Simulation summary

| compound | system | theory | remark | ε∞,aa | high-frequency dielectric constant along b | cc component of the high-frequency dielectric tensor ε∞ |
|---|---|---|---|---|---|---|
| Sr3Zr2O7 in the Ruddlesden-Popper structure | (001) film at 0% biaxial strain, space group Cmc21, the ideal Ruddlesden-Popper cell's axes a ≤ b | PBEsol on r2SCAN+rVV10 geometries | this method missed its lab check | 4.38 | 4.38 | 4.34 |